Calculated properties

Within r2SCAN+U, Co2NaF5 (Cmcm) is found to have a net magnetization of 0.00 Bohr magnetons per atom. Ba2NpRuO6 (Fm-3m) was studied in r²SCAN, where its net magnetization equals 0.10 Bohr magnetons per atom. Within r²SCAN, ZnAuY3 (Cmcm) is found to have a net magnetization of 0.00 Bohr magnetons per atom. IrTlRb2O4 (I-4m2) was studied in r²SCAN, where its net magnetization equals 0.25 Bohr magnetons per atom. Within r²SCAN, Ta2FeCo3 (R-3m) is found to have a net magnetization of 1.22 Bohr magnetons per atom. MgSc2La6 (C2/m) was studied in r²SCAN, where its net magnetization equals 0.00 Bohr magnetons per atom. Within r²SCAN, Pt6PdRh (P4/mmm) is found to have a net magnetization of 0.49 Bohr magnetons per atom. Within r2SCAN+U+rVV10, Bi2CoO7S (Pbcm) is found to have a net magnetization of 0.00 Bohr magnetons per atom. Within r2SCAN+U, Mo6LiCl13 (P-1) is found to have a net magnetization of 0.00 Bohr magnetons per atom. Within r2SCAN+rVV10, C24H26Co (P-1) is found to have a net magnetization of 0.02 Bohr magnetons per atom. PtRh3Mn (P2_1/m) was studied in r²SCAN, where its net magnetization equals 0.00 Bohr magnetons per atom. V2PuHgO8 (C2/m) was studied in r2SCAN+U, where its net magnetization equals 0.33 Bohr magnetons per atom. Pd2RuTi3 (P4/mmm) was studied in r²SCAN, where its net magnetization equals 0.00 Bohr magnetons per atom. In3Ti2 (P4/m) was studied in r²SCAN, where its net magnetization equals 0.00 Bohr magnetons per atom. Within r²SCAN, CoV2Ti (Immm) is found to have a net magnetization of 0.15 Bohr magnetons per atom. Within r²SCAN, RuFeMnAs (F-43m) is found to have a net magnetization of 0.00 Bohr magnetons per atom. Within r2SCAN+U+rVV10, Mn5CuO12 (C2/m) is found to have a net magnetization of 0.78 Bohr magnetons per atom. WCrFeAl (F-43m) was studied in r²SCAN, where its net magnetization equals 0.28 Bohr magnetons per atom. Within r²SCAN, AgNaKF6 (C2) is found to have a net magnetization of 0.11 Bohr magnetons per atom. Within r2SCAN+rVV10, MnP2S8 (P-1) is found to have a net magnetization of 0.00 Bohr magnetons per atom. Within r2SCAN+U, SnFeNa2O4 (P2/m) is found to have a net magnetization of 0.00 Bohr magnetons per atom. Re2AgO2F6 (C2/m) was studied in r²SCAN, where its net magnetization equals 0.00 Bohr magnetons per atom. U2MnBa3S9 (P-3m1) was studied in r2SCAN+rVV10, where its net magnetization equals 0.00 Bohr magnetons per atom. Within r2SCAN+rVV10, AuCeBaTeSe2 (Cmcm) is found to have a net magnetization of 0.17 Bohr magnetons per atom.